Li2CaUCl8 (space group P-1) by HSE06 → calculated band gap 3.28 eV